According to PBE, Al3Ni5Si2 in R-3m has an enthalpy of formation of -0.56 eV atom⁻¹.